Computed values

| Crystal | Case | Functional | Remark | Core-level Cu 2p3/2 binding energy (from the Fermi level, calibrated to one measured line) [eV] | Core-level Cu 2p3/2 binding-energy shift (relative to the substrate's own line) [eV] | Initial-state part of the Cu 2p3/2 shift (relative to the substrate's own line) [eV] | Final-state (screening) part of the Cu 2p3/2 shift (relative to the substrate's own line) [eV] |
|---|---|---|---|---|---|---|---|
| clean Cu(111) | surface Cu atom (bonded to H and 9 Cu, and to Al of the adsorbate; 0.1 Å above the adsorbate-free surface's top heavy atom; one of 2 alike) beside reacted AlH3(NEtMe2) (split into C4H13AlN (on Cu) and H (on Cu)), 1.14 nm⁻² coverage | r2SCAN ΔSCF on r2SCAN+rVV10 geometries | its lab check passed, but had no case like this; other products may be lower | 933.17 | 0.37 | 0.52 | -0.15 |